{"compound": "intermetallic BaPt4Mg", "space_group": "F-43m, #216", "method": "PET-OMat-S (machine-learned potential)", "average volume per atom [Å³ per atom]": 19.8}
{"compound": "chromium sulfide Cr5S4", "space_group": "I4/m, #87", "method": "PET-OMat-S (machine-learned potential)", "remark": "not the ground state", "average volume per atom [Å³ per atom]": 13.4}
{"compound": "intermetallic Zr3MoRu2", "space_group": "P4/mmm, #123", "method": "PET-OMat-S (machine-learned potential)", "average volume per atom [Å³ per atom]": 17.9}
{"compound": "Ga2Cu2SeTe3", "space_group": "C2, #5", "method": "PET-OMat-S (machine-learned potential)", "average volume per atom [Å³ per atom]": 26.7}
{"compound": "Zr2HfGeO8", "space_group": "P-42m, #111", "method": "r²SCAN", "average volume per atom [Å³ per atom]": 10.8}
{"compound": "Nb3TiCN3", "space_group": "Pm-3m, #221", "method": "GGA-PBEsol", "average volume per atom [Å³ per atom]": 10.4}
{"compound": "sodium rhodium telluride NaRhTe2", "space_group": "R-3m, #166", "method": "r²SCAN", "average volume per atom [Å³ per atom]": 25.4}
{"compound": "AlInAsSb", "space_group": "Pmm2, #25", "system": "+2.4% uniaxial strain along [010]", "method": "HISS+SOC", "average volume per atom [Å³ per atom]": 28.4}
{"compound": "strontium cadmium oxide Sr2CdO3", "space_group": "I4/mmm, #139", "method": "r²SCAN", "average volume per atom [Å³ per atom]": 15.8}
{"compound": "ZrGe", "space_group": "F-43m", "method": "OFR2", "average volume per atom [Å³ per atom]": 27.9}
{"compound": "SiC3O8", "space_group": "C2, #5", "method": "LDA", "average volume per atom [Å³ per atom]": 8.3}
{"compound": "YZn2Ge", "space_group": "P4/mmm", "method": "GGA-PBEsol", "average volume per atom [Å³ per atom]": 18.1}
{"compound": "intermetallic NiCu2In4", "space_group": "R-3m, #166", "system": "+3% biaxial strain in the (0001) plane", "method": "r²SCAN", "average volume per atom [Å³ per atom]": 19.8}
{"compound": "HfMoSn2S8", "space_group": "C2/m", "system": "at 1 GPa", "method": "HSE", "average volume per atom [Å³ per atom]": 22.6}
{"compound": "Cd2STe", "space_group": "Pmn21", "system": "at 2 GPa", "method": "PET-OMAD-S (machine-learned potential)", "average volume per atom [Å³ per atom]": 28.0}
{"compound": "Al2Ga2SnSb2Te", "space_group": "C2", "method": "PBEsol0+SOC", "average volume per atom [Å³ per atom]": 28.8}